Simulation summary

interstitial H in the HfSiO4/Si(001) interface region, 4.1 Å into the amorphous HfSiO4 from interface 2, the lower (001) face of Si against HfSiO4, bonded to 1 O at charge +1, bonded to 1 Hf + 1 Si at charge -1 / TASK (remark: one site in one model; shallow levels aren't counted; includes a wider rearrangement of the stack) / stable charge with the Fermi level at the VBM of Si 1 e / stable charge with the Fermi level at the CBM of Si -1 e
O-modified TiN(100) (5.6 O nm⁻² added to the bare surface), recoil ejection of TiO2 from the surface, outward-normal kick to the whole TiO2 group incl. shared ligands, 2 Ti-N and 2 O-Ti bonds to the surface, Ti 1.04 Å below the highest atom, 0.71 nm² cell, 0 K, one trajectory, 16.89 eV recoil / r²SCAN molecular dynamics / force pulling the TiO2 back (at 8.41 fs) 7.44 eV/Å / force pulling the TiO2 back (at 17.26 fs) 7.08 eV/Å / force pulling the TiO2 back (at 28.59 fs) 5.06 eV/Å / force pulling the TiO2 back (at 40.54 fs) 3.54 eV/Å / force pulling the TiO2 back (at 56.41 fs) 2.44 eV/Å / force pulling the TiO2 back (at 73.26 fs) 1.83 eV/Å
N2H4* dissociation to NH2NH* and H* on Ir(211) with 1.6 preadsorbed methylcyclopentadienyl groups per nm², in-plane cell area 1.82 nm² / RPBE//rev-vdW-DF2 (remark: not checked against measurements) / reaction energy (each species adsorbed separately) -0.65 eV
aqueous H2O2/HCl oxidation of the edge SiH(OH)-Si bond on an H-terminated Si10 cage representing Si(100), 3 extra waters included explicitly, relative to the preassociated etchant at 1 M, multistep oxidation path / ωB97M-V/SMD//B3LYP-D4 (remark: this method missed its lab check) / Gibbs energy of the reactant complex relative to the separated reactants (25 °C) 19.7 kJ/mol / Gibbs energy of the intermediate relative to the separated reactants (adduct, 25 °C) 46.5 kJ/mol / Gibbs energy of the second transition state relative to the separated reactants (Si-O forms, Si-Si breaks, O-O breaks and 2 H transfers, 25 °C) 101.5 kJ/mol / Gibbs energy of the product complex relative to the separated reactants (25 °C) -494.2 kJ/mol